DFT results

Formula; Space group; System; Method; Relative volume variation [%]
Cs2Cu2TiSe4; P42/mcm; at 0.5 GPa; PBEsol; -1.444
rhombohedral Hf3Nb2C5; R-3m, No. 166; pressure: 10 GPa; r2SCAN; -3.370
tetragonal Ga2AlP3; I-4m2, No. 119; pressure: 8 GPa; PBE; -8.107
TaNbC2; P-6; at 4 GPa; PBE; -1.552
Ru2NiGe2Si; P3m1; at 12 GPa; PBEsol; -4.840
trigonal TiWCN; P3, No. 143; pressure: 10 GPa; PBE; -3.595
tetragonal ZrSnS4; P-4m2, No. 115; pressure: 2 GPa; PBEsol; -2.430
T2-Mo5B2Si; -; pressure: 5 GPa; r2SCAN; -1.694
trigonal Y2CdSe4; P3m1, No. 156; pressure: 0.5 GPa; PBEsol; -1.117
tetragonal ordered Ba0.5Ca0.5HfO3; I-42m, No. 121; pressure: 1.5 GPa; PBEsol; -0.929
hexagonal Y3Ni13B2; P6/mmm, No. 191; pressure: 4.5 GPa; PBEsol; -2.444
tetragonal Zr4CAs4; I4/mmm, No. 139; pressure: 6 GPa; PBEsol; -6.320
K5Cl4I; R-3m; at 2 GPa; PBEsol; -8.915
tetragonal Sr2TiPbO6; P4/mmm, No. 123; pressure: 1.5 GPa; PBE; -1.090
hexagonal Li4CuAsF3; P6/mmm, No. 191; pressure: 1.5 GPa; PBEsol; -3.446
rhombohedral NaSn2As2; R-3m, No. 166; pressure: 2 GPa; PBEsol; -4.707